Computed values

monoclinic HfO2 (P21/c), Ba on Hf's site next to Lu on Hf's site | DFT-HSE06 | metastable transition level above valence band (-2/-3) 1.89 eV | metastable transition level below conduction band (-2/-3) 3.80 eV